Computed values

With RPBE, we obtain for triclinic Sn₂InGe₄Te₈(111) (space group P-1) (remark: on (111), O next to Ge, H to Te) a RPBE activation energy for H₂O dissociation from the gas phase of 0.85 eV, a RPBE activation energy for H₂O* dissociation of 0.93 eV, an E_TS for H₂O dissociation in RPBE of 0.846 eV and a final-state energy E_FS for H₂O dissociation (adjacent fragments, RPBE) of 0.82 eV.